Computed values

crystal, symmetry, system, functional, result
CdHgSeTe, I212121, -, r²SCANh, theoretical minimum direct band gap 0.598 eV
Pt3Au2, P-3m1, +1% biaxial strain in the (11-20) plane, LDA (VWN), average DOS within approximately ±0.2 eV of the Fermi level 0.974 states/eV per atom
Pb2Cd2SSe3, Pm, -, PET-MAD-S 1.6 (machine-learned potential), volume per atom 25.4 Å3/atom
AlClBr2, P1, -, DD-RSH-CAM+SOC, theoretical E_gap 6.56 eV